When the reaction La(CF3COO)* + 2 F* → La vacancy + LaF2(CF3COO)(g) at a top La atom (originally bonded to 9 F) on LaF3 (0001) surface (1.33 nm² surface cell) is calculated with HSE06-D3(BJ)//r2SCAN+rVV10 (remark: not checked against measurements), the desorption energy of the etching product is 5.82 eV.
We ran r2SCAN on a pair made of a Ga atom occupying a Si lattice site and a vanadium atom occupying a Si lattice site in 4H-carborundum (most stable geometry for each charge state) (remark: not checked against measurements) and found that its lowest of the three principal elastic dipole components, charge -1, Fermi level pinned to the VBM (positive = lattice dilation) is 9.4 eV, its intermediate principal value of the elastic dipole tensor (positive = expansive) for charge state -1, Fermi level at the VBM is 11.1 eV and its highest principal component of the elastic dipole tensor, P_max (charge state -1, Fermi level at the valence band maximum, positive for expansion of the host) is 14.3 eV.